Computed values

Si: the Si(001) surface with 1 Al, 2 O and 1 H added, structure 7d2d88 by DFT (r2SCAN) => energy from the start -1.40 eV
Al2O3: α-Al2O3 with 2 C, 1 O and 1 Si added, and 3 Al removed, in charge state +1, structure 7f25e3 by DFT (r2SCAN) => energy from the start -9.59 eV
AlN: AlN with 1 C and 3 O added, and 1 Al and 2 N removed, in charge state −1, structure f61543 by PBEsol => energy from the start -6.86 eV
HfO2: monoclinic HfO2 with 3 H added, in charge state +1, structure ceb33f by PBEsol => energy from the start -0.76 eV
GaN: the GaN(10−10) surface with 1 Ga and 4 H added, structure 790ae8 by PBEsol => energy from the start -0.41 eV
MgO: MgO with 1 B and 2 H added, and 1 Mg removed, in charge state +1, structure 3ee235 by PBEsol => energy from the start -1.81 eV
Cu: the Cu(111) surface with 1 F and 2 S added, structure d7359c by DFT (r2SCAN) => energy from the start -1.00 eV
defective In2O3 (Δn_Ga = +1, Δn_Sn = +1, Δn_H = +1, Δn_In = −2, Δn_O = −1, q = +2, config. 130232) by DFT (r2SCAN) => energy from the start 0.14 eV